Calculated properties

An O atom (bonded to 1 In and 2 Ga at 1.81 to 2.18 Å) in low-density a-InGaZnO4 model with ρ = 5.53 g·cm⁻³ (no defects, quench #5) was studied in r2SCAN (remark: such values missed their lab check; a learned potential made the glass; the sign means little, as η is near 1), where its C_Q (e²qQ/h) of ¹⁷O equals -4.08 MHz and its asymmetry parameter η of the electric field gradient tensor equals 0.97.